Simulation summary

Compound; Symmetry; System; lab value; Method; Result
AuCl2Fr3; Immm, #71; -; -; r2SCAN+rVV10 shifted to the HSE06 gap; "long-wavelength index of refraction 1.84; electronic contribution to the dielectric constant 3.38; index of refraction at 589 nm 1.92; zero-frequency electronic birefringence Δn(0) 0.035; birefringence at a wavelength of 589 nm 0.059; reciprocal dispersive power 13"
GdBiO4; P21/c; -; -; r2SCAN; "density-of-states mass of conduction electrons 0.44 m0; Nc at 300 K 7.4e+18 cm⁻³; separation between the lowest conduction band and the next one of the same spin 1.26 eV; hole effective mass mh* 5.4 m0; valence band DOS mass 7.9 m0; effective density of states for holes at T = 300 K 5.5e+20 cm⁻³"
Mn2Fe; C2/c; -; -; r2SCAN; "average Bader volume per Mn atom 12.6 Å³; average Bader volume per Fe atom 13.5 Å³"
Ba2Co2F9Fr; R3m, #160; -; -; r2SCAN+U; "average Bader volume per Fr atom 30.1 Å³; average Bader volume per Ba atom 23.4 Å³; average Bader volume per Co atom 9.3 Å³; average Bader volume per F atom 13.6 Å³"
CuBr; P63/mmc; -; CuBr (zincblende, F-43m): density 5.17 g/cm³; r2SCAN; ρ 5.35 g/cm³
BaRh4As12; Im-3; -; -; r2SCAN; "minimum Rh–As interatomic distance 2.49 angstrom; minimum Ba–As interatomic distance 3.31 angstrom"
BaCs2O4; I-42d, #122; -; -; r2SCAN shifted to the HSE06 gap; "long-wavelength index of refraction 1.73; electronic contribution to the dielectric constant 2.99; index of refraction at 589 nm 1.76; zero-frequency electronic birefringence Δn(0) 0.067; birefringence at a wavelength of 589 nm 0.067; reciprocal dispersive power 35"
Na3Te8ThY3; R-3m, #166; -; -; r2SCAN+rVV10; "Te 5p PDOS per atom integrated over occupied states 4.7; occupied Te 5p band center relative to the valence band maximum -1.67 eV"
Ag5Y4Zr; P4/mmm, #123; -; -; r2SCAN; "average Bader charge of Y 1.58 e; average Bader charge of Zr 1.23 e; average Bader charge of Ag -1.51 e"
InMoV2; P4/mmm, #123; -; -; r2SCAN; "interband imaginary permittivity ε″ at 0.5 eV 63; interband imaginary permittivity ε″ at 0.75 eV 34; interband imaginary permittivity ε″ at 1 eV 26; interband imaginary permittivity ε″ at 1.25 eV 26; interband imaginary permittivity ε″ at 1.5 eV 28; interband imaginary permittivity ε″ at 2 eV 31"
TaW2; Fmmm, #69; -; -; r2SCAN; bulk resistivity times mean free path along the axis where the product is largest 10.7 ×10⁻¹⁶ Ω m²
La2Rh3Cu; R-3m; -; -; r2SCAN; compression modulus 129 GPa
AuPdV3; I4mm, #107; -; -; r2SCAN; "elastic modulus c11 191 GPa; elastic modulus c12 130 GPa; elastic modulus c13 140 GPa; elastic modulus c33 196 GPa; elastic modulus c44 78.5 GPa; elastic modulus c66 73.3 GPa"
NiPt12O16; P-1; -; -; r2SCAN+U; "principal component of the electric field gradient at the nickel site -1.14 ×10²¹ V/m²; asymmetry parameter of the electric field gradient at Ni 0.56; Ni quadrupolar coupling constant CQ (absolute value) 4.47 MHz; highest NQR transition frequency for Ni 2.35 MHz"
CrV2Te3Se; Cm; -; -; r2SCAN; "average Bader volume per Cr atom 12.2 Å³; average Bader volume per V atom 12.1 Å³; average Bader volume per Te atom 33.5 Å³; average Bader volume per Se atom 27.6 Å³"
RbS3SnY; Pnma, #62; -; -; r2SCAN+rVV10; formation energy -1.6 eV per atom
KTlSnSe2; C2/m; -; -; r2SCAN+rVV10; "principal component of the electric field gradient at the potassium site 2.14 ×10²¹ V/m²; asymmetry parameter of the electric field gradient at K 0.48; K quadrupolar coupling constant CQ (absolute value) 3.12 MHz; highest NQR transition frequency for K 1.62 MHz; principal component of the electric field gradient at the thallium site -14.8 ×10²¹ V/m²; asymmetry parameter of the electric field gradient at Tl 0.87"
ScP5; P21/m; -; -; r2SCAN+SOC; "magnitude of the valence-band spin splitting 0.00 meV; valence-band spin-splitting coefficient α 0.00 eV Å; SOC-induced conduction-band spin splitting 0.00 meV; conduction-band spin-splitting constant α 0.00 eV Å"
BiLi4O6Rh; C2, #5; -; -; r2SCAN+SOC; "magnitude of the valence-band spin splitting 14 meV; valence-band spin-splitting coefficient α 0.15 eV Å; SOC-induced conduction-band spin splitting 0.00 meV; conduction-band spin-splitting constant α 0.07 eV Å"
Mo2RuV3; Cmmm, #65; 99Ru Mössbauer resonance; -; r2SCAN; "Ru Mössbauer shift δ (w.r.t. Ru metal) 0.11 mm/s; Ru quadrupole interaction eQV_zz -0.18 mm/s; principal component of the electric field gradient at the ruthenium site -2.38 ×10²¹ V/m²; asymmetry parameter of the electric field gradient at Ru 0.06"
Ba3Ca4Mg; P4/mmm, #123; -; -; r2SCAN; "average Bader charge of Ba 0.49 e; average Bader charge of Ca 0.08 e; average Bader charge of Mg -1.79 e"
Ga2NiSm; Cmmm, #65; -; -; r2SCAN; average volume per atom 18 Å^3/atom
Sr2ZnPtO6; R-3; -; -; r2SCAN; theoretical electronic band gap 0.0 eV
C10H18O4; P-1, #2; -; -; r2SCAN+rVV10; [1−10] hole mass 14 m0